## LiBi in P4/mmm
RPBE results
remark: not checked against measurements
squared Drude plasma energy (along a): 81.1 eV²
squared Drude plasma energy (along c): 33.3 eV²

## CsCl-type LiAg in Pm-3m
RPBE results
remark: not checked against measurements
squared Drude plasma energy: 51.0 eV²

## LuRh3B2 in P6/mmm
PBEsol results
remark: not checked against measurements
squared Drude plasma energy (along a): 7.45 eV²
squared Drude plasma energy (along c): 58.1 eV²

## rock-salt LuS in Fm-3m
PBEsol results
remark: not checked against measurements
squared Drude plasma energy: 55.2 eV²

## ScNi2Si2 in I4/mmm
RPBE results
remark: not checked against measurements
squared Drude plasma energy (along a): 17.7 eV²
squared Drude plasma energy (along c): 35.9 eV²

## IrO2 in P42/mnm
r2SCAN results
remark: not checked against measurements
squared Drude plasma energy (along a): 18.0 eV²
squared Drude plasma energy (along c): 10.2 eV²

## TaB in Cmcm
PBEsol results
remark: not checked against measurements
squared Drude plasma energy (along a): 19.7 eV²
squared Drude plasma energy (along b): 29.3 eV²
squared Drude plasma energy (along c): 29.8 eV²

## L12 NbZn3
RPBE results
remark: not checked against measurements
squared Drude plasma energy: 18.9 eV²

## NiAs-type PtPb
PBEsol results
remark: not checked against measurements
squared Drude plasma energy (along a): 54.2 eV²
squared Drude plasma energy (along c): 28.1 eV²

## LiRuIn2 in Fm-3m
r2SCAN with spin–orbit coupling results
remark: not checked against measurements
squared Drude plasma energy: 35.9 eV²

## elemental gallium in Cmcm
r2SCAN results
remark: not checked against measurements; the lattice has imaginary phonons at 295 K in one or more functionals
squared Drude plasma energy (along a): 93.2 eV²
squared Drude plasma energy (along b): 102 eV²
squared Drude plasma energy (along c): 147 eV²

## orthorhombic tricopper germanide, axes labelled so that a is shorter than b
PBEsol results
remark: not checked against measurements
squared Drude plasma energy (along a): 58.1 eV²
squared Drude plasma energy (along b): 47.8 eV²
squared Drude plasma energy (along c): 38.6 eV²

## CrB-type ZrAl
PBEsol results
remark: not checked against measurements
squared Drude plasma energy (along a): 34.6 eV²
squared Drude plasma energy (along b): 9.93 eV²
squared Drude plasma energy (along c): 11.6 eV²

## Al8Mo3 in C2/m
PBEsol results
remark: not checked against measurements; it has a gap in HSE06, so may be no metal
squared Drude plasma energy (xx, along a): 0.264 eV²
squared Drude plasma energy (yy, along b): 0.177 eV²
squared Drude plasma energy (zz): 0.217 eV²

## L12 Mg3In
PBEsol results
remark: not checked against measurements
squared Drude plasma energy: 63.8 eV²

## Mo2CoB2 in Immm
r2SCAN results
remark: not checked against measurements
squared Drude plasma energy (along a): 17.2 eV²
squared Drude plasma energy (along b): 23.2 eV²
squared Drude plasma energy (along c): 13.6 eV²

## hcp metallic lead in P63/mmc
RPBE results
remark: not checked against measurements; the lattice has imaginary phonons at 295 K in one or more functionals
squared Drude plasma energy (along a): 63.2 eV²
squared Drude plasma energy (along c): 69.4 eV²

## Mg in I4/mmm
r2SCAN results
remark: not checked against measurements; in this method it relaxed into a higher symmetry; the lattice has imaginary phonons at 295 K in one or more functionals
squared Drude plasma energy (along a): 77.8 eV²
squared Drude plasma energy (along c): 77.7 eV²

## LiPtGa2 in Fm-3m
PBEsol results
remark: not checked against measurements
squared Drude plasma energy: 51.2 eV²

## CsCl-type rhodium aluminide
PBEsol results
remark: not checked against measurements
squared Drude plasma energy: 24.2 eV²

## Ta3Be2 in P4/mbm
r2SCAN with spin–orbit coupling results
remark: not checked against measurements
squared Drude plasma energy (along a): 15.6 eV²
squared Drude plasma energy (along c): 32.0 eV²

## D022 titanium trialuminide, D0_22 structure
PBEsol results
remark: not checked against measurements
squared Drude plasma energy (along a): 19.2 eV²
squared Drude plasma energy (along c): 15.9 eV²

## LiAg2Ge in Fm-3m
r2SCAN results
remark: not checked against measurements
squared Drude plasma energy: 45.3 eV²

## SrAg5 in P6/mmm
r2SCAN with spin–orbit coupling results
remark: not checked against measurements
squared Drude plasma energy (along a): 29.7 eV²
squared Drude plasma energy (along c): 66.0 eV²